Computed values

## tetragonal indium monotelluride in I4/mcm, point defect P_Te, 1 in 16
r2SCAN+rVV10 results
calculated gap between filled and empty levels: 0.000 eV

## ordered Cd0.25Hg0.75Se in I-42m, point defect In_Cd, 1 in 4
HSE results
calculated gap between filled and empty levels: 0.000 eV

## GaIn3TeSe3 in Pmn2_1, neutral point defect Ga_Se (site 3 of 3), 32-atom cell
HSE06+D3(BJ) results
calculated gap between filled and empty levels: 0.000 eV
largest spin moment on one atom: 0.196 μB

## AgRuCa2O6 in R3, point defect Sr_Ca (site 1 of 2), 1 in 14
GGA-PBEsol results
calculated gap between filled and empty levels: 0.000 eV

## Ga4PAs2Sb in Amm2, point defect Ge_P, 1 in 4
GGA-PBEsol results
calculated gap between filled and empty levels: 0.000 eV

## double perovskite strontium aluminum tantalate in Fm-3m, point defect Ru_Ta, 1 in 4
HSE results
calculated gap between filled and empty levels: 2.884 eV
net spin moment of the cell: 3 μB
largest spin moment on one atom: 1.795 μB

## Hf2S2SeTe in Pm, point defect In_Hf (next to 2 S, 2 Se and 2 Te), 1 in 8
DFT-LDA results
calculated gap between filled and empty levels: 0.000 eV

## ordered Sb2S0.5Te2.5 in Pm, point defect Bi_Te (site 5 of 5), 5% Bi
DFT-LDA results
calculated gap between filled and empty levels: 0.000 eV

## VPO4F in P-1, neutral point defect Va_P, 28-atom cell
PBE0-1/3 results
calculated gap between filled and empty levels: 3.116 eV
net spin moment of the cell: 1 μB
largest spin moment on one atom: 0.496 μB

## CdPb5Se3Te3 in Pmm2, neutral point defect Te_Pb (site 1 of 5), 24-atom cell
mTASK results
calculated gap between filled and empty levels: 0.000 eV

## ordered WS0.25Te1.75 in P3m1
GGA-PBEsol results
calculated gap between filled and empty levels: 0.050 eV

## FeCaTeO6 in P312, neutral point defect O_i, 27-atom cell
HSE results
calculated gap between filled and empty levels: 1.208 eV
net spin moment of the cell: 8 μB
largest spin moment on one atom: 1.881 μB